First-principles data

Calculations on CsRb2PtO4 (Immm) with HSE06 yield a calculated E_gap of 2.2 eV.
Calculations on YZnSi (P-6m2) with r²SCAN yield a calculated E_gap of 0.0 eV.
Calculations on Hf3RhC (Cmcm) with r²SCAN yield an elastic constant C11 of 276 GPa, an elastic constant C12 of 140 GPa, an elastic constant C13 of 106 GPa, an elastic constant C22 of 249 GPa, an elastic constant C23 of 142 GPa and an elastic constant C33 of 268 GPa.
Calculations on CsNa2LaCl6 (R3) with r2SCAN+rVV10 yield an avg. Bader vol. (Cs) of 38.8 Å³, an avg. Bader vol. (Na) of 9.1 Å³, an avg. Bader vol. (La) of 21.8 Å³ and an avg. Bader vol. (Cl) of 35.9 Å³.
With r²SCAN, we obtain for LaRhTe (P6_3/mmc) an avg. Bader charge (La) of 1.59 e, an avg. Bader charge (Rh) of -0.88 e and an avg. Bader charge (Te) of -0.70 e.
With r2SCAN+rVV10 shifted to the HSE06 gap, we obtain for BiPdScSe3 (P2_1/m) a n_∞ of 3.87, a high-frequency dielectric constant of 15.0, a 589 nm refractive index of 4.77, a Δn(λ → ∞) of 0.263, a Δn(589 nm) of 1.296 and a photon energy hν at the 1 per micron onset of direct absorption of 0.83 eV.
With r²SCAN, we obtain for Sc3Rh2Ag (P4/mmm) (remark: metallic, and in good metals electrons carry most of the heat) an electronic heat conductivity λ_e at room temperature by the Wiedemann–Franz–Lorenz law of 58 W/(m K), a Pugh's ratio B/G of 2.66, a longitudinal wave velocity of 5.05 km s⁻¹, a shear sound velocity of 2.53 km s⁻¹, a mean sound speed of 2.84 km s⁻¹, a Debye characteristic temperature of 324 K and a minimal lattice thermal conductivity (k_min) of 0.83 W/(m K).
With r2SCAN+rVV10, we obtain for CsScAmSe5 (Cmcm) a cell volume per atom of 29 Å^3/atom.
Calculations on Ta3Nb4Au (Pmmm) with r²SCAN yield a R(450 nm) of 52 %, a R(550 nm) of 60 %, a R(633 nm) of 62 % and a R(650 nm) of 63 %.
With r²SCAN, we obtain for VMo2Mn5B2 (P4/mbm) a Mo quadrupolar coupling magnitude of 1.91 MHz, a highest ν_NQR(Mo) of 0.518 MHz, a V_zz at the B nucleus of -0.47 ×10²¹ V/m², an EFG asymmetry parameter η at the B site of 0.33, a B quadrupolar coupling magnitude of 0.462 MHz and a highest ν_NQR(B) of 0.235 MHz.
With r2SCAN with spin–orbit coupling, we obtain for CuZnRhF6 (P4_2nm) a valence-band spin-splitting energy of 12 meV, an energy separation of the spin-split conduction bands of 0.00 meV and a spin-splitting coefficient α for conduction electrons of 0.09 eV Å.
With r2SCAN with spin–orbit coupling, we obtain for CsMoO3(IO3) (Pna21) a valence-band spin-splitting energy of 5 meV, a valence-band spin-splitting constant of 0.08 eV Å and an energy separation of the spin-split conduction bands of 0.00 meV.